First-principles data

crystal; symmetry; system; method; remark; initial-state ΔBE(Y 3d) vs. defect-free crystal (single atom at r = 4.8 Å from defect center) [eV]
cubic yttria; Ia-3; hydrogen-oxygen pair (H_i–O_i), defect charge of -1; r2SCAN meta-GGA; such values missed their lab check, which had only other elements; -0.43